Simulation summary

hexagonal MoO3 (space group P63) | r2SCAN (remark: signs depend on the cell's orientation) | ions' part of the Pockels coefficient (r33) -17.3 pm/V | ions' part of the Pockels coefficient (r51) -9.73 pm/V | ions' part of the Pockels coefficient (r13) -7.69 pm/V | ions' part of the Pockels coefficient (r41) -0.94 pm/V
Ca2MgCrN4 (space group Pmn21) | r2SCAN (remark: signs depend on the cell's orientation) | ions' part of the Pockels coefficient (r33) 1.24 pm/V | ions' part of the Pockels coefficient (r23) -0.08 pm/V | ions' part of the Pockels coefficient (r51) -0.20 pm/V | ions' part of the Pockels coefficient (r42) 0.34 pm/V | ions' part of the Pockels coefficient (r13) 0.21 pm/V
RbZnBe3F9 (space group P-6c2) | r2SCAN (remark: signs depend on the cell's orientation) | ions' part of the Pockels coefficient (r22) -0.38 pm/V
Ca2MgAsP (space group Cmc21) | r2SCAN (remark: signs depend on the cell's orientation) | ions' part of the Pockels coefficient (r23) 0.60 pm/V | ions' part of the Pockels coefficient (r42) 0.33 pm/V | ions' part of the Pockels coefficient (r33) -0.91 pm/V | ions' part of the Pockels coefficient (r13) 0.55 pm/V | ions' part of the Pockels coefficient (r51) -0.09 pm/V
Ca2NbO3N (space group Cmc21) | r2SCAN (remark: signs depend on the cell's orientation) | ions' part of the Pockels coefficient (r33) 11.9 pm/V | ions' part of the Pockels coefficient (r13) 2.98 pm/V | ions' part of the Pockels coefficient (r23) 2.62 pm/V | ions' part of the Pockels coefficient (r51) 1.26 pm/V | ions' part of the Pockels coefficient (r42) 1.29 pm/V
CaMo2O7 (space group P21) | r2SCAN (remark: signs depend on the cell's orientation) | ions' part of the Pockels coefficient (r61) 0.98 pm/V | ions' part of the Pockels coefficient (r43) -0.84 pm/V | ions' part of the Pockels coefficient (r12) 0.53 pm/V | ions' part of the Pockels coefficient (r63) 0.55 pm/V | ions' part of the Pockels coefficient (r22) 0.47 pm/V | ions' part of the Pockels coefficient (r41) -0.43 pm/V
tetragonal ordered CdSe0.5S0.5 (space group P-4m2) | r2SCAN and r2SCAN+rVV10 (remark: signs depend on the cell's orientation) | ions' part of the Pockels coefficient (r51) -0.98 pm/V | ions' part of the Pockels coefficient (r13) -0.97 pm/V
trigonal Sr2Zn2O2TeSe (space group P3m1) | r2SCAN (remark: signs depend on the cell's orientation) | ions' part of the Pockels coefficient (r33) -1.50 pm/V | ions' part of the Pockels coefficient (r51) -0.65 pm/V | ions' part of the Pockels coefficient (r13) -0.38 pm/V | ions' part of the Pockels coefficient (r22) 0.14 pm/V
cubic BAs (space group F-43m) | r2SCAN (remark: signs depend on the cell's orientation) | ions' part of the Pockels coefficient (r41) -0.16 pm/V
monoclinic SrAlSiN3 (space group P21) | r2SCAN (remark: signs depend on the cell's orientation) | ions' part of the Pockels coefficient (r22) 0.69 pm/V | ions' part of the Pockels coefficient (r61) -0.05 pm/V | ions' part of the Pockels coefficient (r41) 0.29 pm/V | ions' part of the Pockels coefficient (r63) 0.27 pm/V | ions' part of the Pockels coefficient (r52) 0.24 pm/V | ions' part of the Pockels coefficient (r32) 0.48 pm/V
orthorhombic BaAu2SnSe4 (space group I222) | r2SCAN and r2SCAN+rVV10 (remark: signs depend on the cell's orientation) | ions' part of the Pockels coefficient (r41) 2.97 pm/V | ions' part of the Pockels coefficient (r52) 2.16 pm/V | ions' part of the Pockels coefficient (r63) 0.30 pm/V
tetragonal YScO2S (space group P4mm) | r2SCAN (remark: signs depend on the cell's orientation) | ions' part of the Pockels coefficient (r33) -1.89 pm/V | ions' part of the Pockels coefficient (r51) 2.82 pm/V | ions' part of the Pockels coefficient (r13) 1.50 pm/V
hexagonal CaP (space group P-62m) | r2SCAN (remark: signs depend on the cell's orientation) | ions' part of the Pockels coefficient (r11) -0.01 pm/V
monoclinic InAl2P3 (space group Cc) | r2SCAN (remark: signs depend on the cell's orientation) | ions' part of the Pockels coefficient (r33) 0.42 pm/V | ions' part of the Pockels coefficient (r21) 0.28 pm/V | ions' part of the Pockels coefficient (r62) 0.32 pm/V | ions' part of the Pockels coefficient (r11) -0.36 pm/V | ions' part of the Pockels coefficient (r51) -0.21 pm/V | ions' part of the Pockels coefficient (r42) -0.23 pm/V
trigonal RhSi2O(PO4)3 (space group P321) | r2SCAN (remark: signs depend on the cell's orientation) | ions' part of the Pockels coefficient (r11) 0.07 pm/V | ions' part of the Pockels coefficient (r41) -0.02 pm/V
MgZn7O8 (space group Cm) | r2SCAN (remark: signs depend on the cell's orientation) | ions' part of the Pockels coefficient (r11) -0.03 pm/V | ions' part of the Pockels coefficient (r21) -0.36 pm/V | ions' part of the Pockels coefficient (r31) -0.36 pm/V | ions' part of the Pockels coefficient (r62) -0.07 pm/V | ions' part of the Pockels coefficient (r53) -0.08 pm/V | ions' part of the Pockels coefficient (r42) 0.12 pm/V
hexagonal Sr4Zn3F14 (space group P-62m) | r2SCAN (remark: signs depend on the cell's orientation) | ions' part of the Pockels coefficient (r11) -0.45 pm/V
orthorhombic SrO3 (space group Aea2) | r2SCAN (remark: signs depend on the cell's orientation) | ions' part of the Pockels coefficient (r33) 0.99 pm/V | ions' part of the Pockels coefficient (r51) -2.37 pm/V | ions' part of the Pockels coefficient (r42) -0.75 pm/V | ions' part of the Pockels coefficient (r23) -0.50 pm/V | ions' part of the Pockels coefficient (r13) -0.58 pm/V
BeSnN2 (space group Pna21) | r2SCAN (remark: signs depend on the cell's orientation) | ions' part of the Pockels coefficient (r33) -2.01 pm/V | ions' part of the Pockels coefficient (r13) 1.03 pm/V | ions' part of the Pockels coefficient (r51) 0.56 pm/V | ions' part of the Pockels coefficient (r23) 0.78 pm/V | ions' part of the Pockels coefficient (r42) 0.61 pm/V
CdZnSe2 (space group I-42d) | r2SCAN and r2SCAN+rVV10 (remark: signs depend on the cell's orientation) | ions' part of the Pockels coefficient (r63) -0.64 pm/V | ions' part of the Pockels coefficient (r41) -0.43 pm/V
Cu2ZnSiTe3S (space group Cm) | r2SCAN (remark: signs depend on the cell's orientation) | ions' part of the Pockels coefficient (r42) -0.42 pm/V | ions' part of the Pockels coefficient (r23) 0.26 pm/V | ions' part of the Pockels coefficient (r13) 0.08 pm/V | ions' part of the Pockels coefficient (r51) -0.52 pm/V | ions' part of the Pockels coefficient (r33) -0.01 pm/V | ions' part of the Pockels coefficient (r53) 0.38 pm/V
K2ZnBr4 (space group P21) | r2SCAN and r2SCAN+rVV10 (remark: signs depend on the cell's orientation) | ions' part of the Pockels coefficient (r32) -2.57 pm/V | ions' part of the Pockels coefficient (r52) 1.00 pm/V | ions' part of the Pockels coefficient (r22) 0.00 pm/V | ions' part of the Pockels coefficient (r43) -0.31 pm/V | ions' part of the Pockels coefficient (r12) -0.10 pm/V | ions' part of the Pockels coefficient (r63) 0.14 pm/V
spinel CuAl5S8 | r2SCAN (remark: signs depend on the cell's orientation) | ions' part of the Pockels coefficient (r41) 0.18 pm/V
rhombohedral BiScIn2O6 (space group R3) | r2SCAN (remark: signs depend on the cell's orientation) | ions' part of the Pockels coefficient (r13) -1.81 pm/V | ions' part of the Pockels coefficient (r33) 1.14 pm/V | ions' part of the Pockels coefficient (r22) -1.08 pm/V | ions' part of the Pockels coefficient (r11) 0.71 pm/V | ions' part of the Pockels coefficient (r51) 0.51 pm/V | ions' part of the Pockels coefficient (r41) 0.19 pm/V
tetragonal ordered Mg0.5Cd0.25Zn0.25O (space group I-42m) | r2SCAN (remark: signs depend on the cell's orientation) | ions' part of the Pockels coefficient (r41) -0.69 pm/V | ions' part of the Pockels coefficient (r63) -0.53 pm/V
rhombohedral BiAlO3 | r2SCAN (remark: signs depend on the cell's orientation) | ions' part of the Pockels coefficient (r51) 13.9 pm/V | ions' part of the Pockels coefficient (r33) 11.8 pm/V | ions' part of the Pockels coefficient (r13) 9.08 pm/V | ions' part of the Pockels coefficient (r22) 4.47 pm/V
Zn2TiO4 (space group P4322) | r2SCAN (remark: signs depend on the cell's orientation) | ions' part of the Pockels coefficient (r41) 0.29 pm/V
cubic ordered Cd0.75Zn0.25Te (space group P-43m) | r2SCAN and r2SCAN+rVV10 (remark: signs depend on the cell's orientation) | ions' part of the Pockels coefficient (r41) -0.60 pm/V
HgGeS (space group P3m1) | r2SCAN and r2SCAN+rVV10 (remark: signs depend on the cell's orientation) | ions' part of the Pockels coefficient (r22) 1.37 pm/V | ions' part of the Pockels coefficient (r33) 1.69 pm/V | ions' part of the Pockels coefficient (r51) 1.85 pm/V | ions' part of the Pockels coefficient (r13) 0.60 pm/V
triclinic BaGeB2Se6 (space group P1) | r2SCAN (remark: signs depend on the cell's orientation) | ions' part of the Pockels coefficient (r22) 0.48 pm/V | ions' part of the Pockels coefficient (r11) 0.55 pm/V | ions' part of the Pockels coefficient (r53) -0.07 pm/V | ions' part of the Pockels coefficient (r31) -0.11 pm/V | ions' part of the Pockels coefficient (r61) -0.11 pm/V | ions' part of the Pockels coefficient (r13) 0.75 pm/V
tetragonal AgCd2AlTe4 (space group I-42m) | r2SCAN and r2SCAN+rVV10 (remark: signs depend on the cell's orientation) | ions' part of the Pockels coefficient (r41) 1.16 pm/V | ions' part of the Pockels coefficient (r63) 0.52 pm/V
Au2(SeO3)2(SeO4) (space group Cmc21) | r2SCAN and r2SCAN+rVV10 (remark: signs depend on the cell's orientation) | ions' part of the Pockels coefficient (r33) 1.42 pm/V | ions' part of the Pockels coefficient (r13) -0.32 pm/V | ions' part of the Pockels coefficient (r23) 0.93 pm/V | ions' part of the Pockels coefficient (r42) 0.72 pm/V | ions' part of the Pockels coefficient (r51) 0.78 pm/V